DFT results

Calculations on In2GaAlS6 in P-6m2 (under an applied pressure of 0.5 GPa) with PBEsol (remark: doubtful) yield a hole conductivity effective mass (directional harmonic mean) of 0.794 mₑ.
With PBE, we obtain for Sr2PbZr3O9 in P4/mmm (at 4 GPa) a hole conductivity effective mass (directional harmonic mean) of 1.574 mₑ.
With r2SCAN, we obtain for Ge3Si3N8 in Pm ((010)-plane biaxial strain: +1.6%, cell clamped out of plane) (remark: doubtful) a hole conductivity effective mass (directional harmonic mean) of 7.888 mₑ.
Calculations on SnGeO2 in P4/nmm (+0.8% biaxial strain in the (001) plane) with LDA yield a hole conductivity effective mass (directional harmonic mean) of 0.644 mₑ, an energy relative to the unstrained structure of 1.255 meV atom⁻¹ and a mean in-plane stress (negative in compression) of 1.832 GPa.
Calculations on M'-type yttrium tantalate (+1% strain applied along the [010] axis) with PBE yield a hole conductivity effective mass (directional harmonic mean) of 2.250 mₑ, an energy relative to the unstrained structure of 0.271 meV atom⁻¹ and a σ (uniaxial, tension positive) of 0.941 GPa.
With r2SCAN, we obtain for LaLuAl2O6 in R32 a hole conductivity effective mass (directional harmonic mean) of 0.970 mₑ.
With LDA, we obtain for wurtzite ZnO in P63mc a hole conductivity effective mass (directional harmonic mean) of 0.413 mₑ, a Voigt–Reuss–Hill shear modulus of 40.30 GPa, a Young's modulus (Voigt–Reuss–Hill average) of 111.4 GPa, an elastic constant C11 of 214.3 GPa and an elastic constant C12 of 136.3 GPa. Experimentally, it has a hole mass of 0.59 m_e (wurtzite, single value), a shear modulus of 44.2 GPa, a Young's modulus of 123 GPa (298 K, isotropic average from single-crystal elastic constants), a C11 of 209 GPa (single crystal) and a C12 of 117.7 GPa (300 K).
Calculations on a sheet of SnSSe (uniaxial strain ε_xx = -2.4%, x ∥ shortest lattice vector) with PBEsol yield a hole conductivity effective mass (directional harmonic mean) of 0.308 mₑ, an energy relative to the unstrained structure of 5.089 meV atom⁻¹ and a 2D uniaxial stress σ (positive in tension) of -1.716 N/m.